Simulation summary

Calculations on RuO$_4$ on clean Ta-terminated θ-TaN(0001) (coverage 1.12 per nm², intact) with rev-vdW-DF2 (remark: the same calculation in r2SCAN+rVV10 missed its lab check; partly dissociated, with a bond stretched by over 18%; the surface is metastable, as it has a lower form; at best metastable, as a reacted form is lower in r2SCAN+rVV10) yield an adsorption energy E$_{ads}$ (negative = exothermic) of -9.14 eV.